Calculations on Hf migration by the vacancy mechanism in MoSi2 (I4/mmm) (on Mo's site, paired with a vacancy of Mo) with RPBE on r²SCAN geometries (remark: not checked against measurements; may not be converged with the cell's size) yield a vacancy–solute binding energy, positive for attraction of 0.09 eV.